Simulation summary

DFT-r2SCAN run on ordered In0.75Al0.25N in Cm, 600 K finished: third- to second-order force ratio F3/F2 in percent at classical thermal displacements = 23, 4ph percentage of the scattering rate of heat-carrying modes = 11, coherence contribution to lattice thermal conductivity in percent = 1